DFT results

Compound, Symmetry, System, Method, Remark, Result
reaction Mo(CH2CHCH2)Cp(CO)2* → Mo(CH2CHCH2)Cp(CO)* + CO* on Mo(110) precovered with 11.4 H per nm², -, 1.75 nm² surface supercell, RPBE//rev-vdW-DF2, "an adsorbed state may be short-lived; no saddle, as the path falls straight to the products", "forward barrier on the proposed reaction coordinate, measured from the adsorbed reactant 0.07 eV"
NdAlO3 perovskite, -, "zero-stress R-3c structure, apc ≤ bpc ≤ cpc, single domain, fixed strain, T = 0 K", r²SCAN+rVV10 with PBEsol's Born charges and ε∞, functionals give different space groups, lowest principal static k-value 20.0; intermediate principal static dielectric constant 20.0; highest principal value of the static permittivity tensor 28.9
Si(001)-(2×1):H at −1.5% in-plane strain, -, "neutral Sn atom on Si's site, 2.29 nm² surface cell", rev-vdW-DF2//r²SCAN+rVV10, r2SCAN+rVV10 missed its lab check, segregation energy from the ninth atomic layer to the sixth atomic layer (negative if favourable) -0.02 eV
Si(111):H with a single H on every topmost Si atom, -, "surface Si atom (bonded to H and 2 Si, and to O of the adsorbate; 0.2 Å above the adsorbate-free surface's top heavy atom) beside reacted N2O (split into N2 (with no bond to the surface) and O (on Si)), 0.87 nm⁻² coverage", HSE06 ΔSCF on r²SCAN+rVV10 geometries, other products may be lower, Si 2p3/2 XPS binding energy referred to the vacuum level of the surface before adsorption and calibrated to a single measured peak 104.88 eV; binding energy offset of the silicon 2p3/2 photoemission peak from the substrate's own peak 0.82 eV
the reaction Al(N(CH3)2)3Br* → Al(N(CH3)2)2Br* + N(CH3)2* on Al-terminated Al3Ti(110), -, -, rev-vdW-DF2, this method missed its lab check, "ETS − EIS, with the adsorbed reactant as initial state 0.45 eV"
an isolated pair of neutral Sc and Cr atoms, -, "lowest electronic state found, head-on collision, by centre-of-mass energy", scalar-relativistic LDA, not checked against measurements, turning-point distance for a collision energy of 1 eV 1.477 angstrom; turning-point distance for a collision energy of 3 eV 1.419 angstrom; turning-point distance for a collision energy of 10 eV 1.289 angstrom; turning-point distance for a collision energy of 30 eV 1.118 angstrom; turning-point distance for a collision energy of 100 eV 0.893 angstrom; turning-point distance for a collision energy of 300 eV 0.689 angstrom
amorphous In-Ga-Zn oxide (In:Ga:Zn = 2:3:1), -, nearest metal to an H on metal at interstitial H (charge -1), LAK on r²SCAN geometries, such values missed their lab check; a learned potential made the glass; most sites include a lasting rearrangement of the glass; most sites probably have a lower form, "mean absolute ⁷¹Ga quadrupolar coupling constant C_Q over 4 sites where that atom is Ga 16.8 MHz; ⁷¹Ga nuclear quadrupole coupling constant C_Q (smallest absolute value, 4 sites with Ga in that position) 10.2 MHz; ⁷¹Ga nuclear quadrupole coupling constant C_Q (largest absolute value, 4 sites with Ga in that position) 25.8 MHz; 1σ spread in the absolute ⁷¹Ga quadrupole coupling constant C_Q across 4 sites where the atom is Ga 7.1 MHz"
N dangling bond (backed by two Si) near the interface of nitrided SiO2 on Si0.75Ge0.25(110) strained to Si, -, "0.2 Å into the Si0.75Ge0.25 from interface 2, Fermi level at the VBM of Si0.75Ge0.25, against H2 molecules", HISS, one site in one model; the defect moves or rebonds away from this site; not checked against measurements, formation energy of the charge state +1 defect from the hydrogen-passivated site 0.83 eV; formation energy of the charge state 0 defect from the hydrogen-passivated site 1.25 eV
cubic tantalum carbide, "Fm-3m, cubic", "Pt solute, chemical potentials bounded by the elemental phases or spontaneous vacancy formation, competing compounds not considered", DFT (r2SCAN), this method missed its lab check, "Ta-rich equilibrium activation enthalpy of diffusion via V_C, with its most stable site as the zero of energy 3.30 eV; equilibrium activation energy for diffusion by the C vacancy mechanism, relative to its most stable site (C-rich limit) 4.15 eV"
F_O in amorphous In-Ga-Zn-O (In:Ga:Zn = 1:1:4), -, "n-type limit (EF at the CBM), references ½F2 and ½O2", HSE06 (relaxed in HSE06), "a learned potential made the glass; not checked against measurements; some of its traps are shallow in r2SCAN, and may ionise in a larger cell", SD of E_form over sites (charge state -1) 0.45 eV
gaseous PH(NHMe)2, -, name: bis(methylamino)phosphine, PBE0-D3(BJ)//ωB97X-D3(BJ), not checked against measurements, IE_v 8.40 eV; adiabatic ionization energy (AIE) 7.49 eV
"alpha-cristobalite SiO2 (101) surface, single silanol coverage 4.9 /nm²", -, "reaction O-Sn(NMe2)3* + OH → O-Sn(NMe2)2(NMeCH2)* + H2O (hydrogen abstraction by a radical; following O-H* + Sn(NMe2)4 → O-Sn(NMe2)3* + HNMe2; the grafted Sn is bonded to one O of the surface), surface cell area 1.63 nm²", ωB97M-V//r²SCAN+rVV10, not checked against measurements; depends on whether the radical takes a hydrogen bond; the surface has already gained unpaired spins, "activation barrier from the adsorbed state 0.80 eV; Ea,overall incl. desorption (largest energy increase from any state to a later one) 0.80 eV"